Simulation summary

| formula | space group | functional | heat of formation [eV/atom] |
|---|---|---|---|
| TiTaAl2 | Cmmm | SevenNet-0 (machine-learned potential) | -0.4 |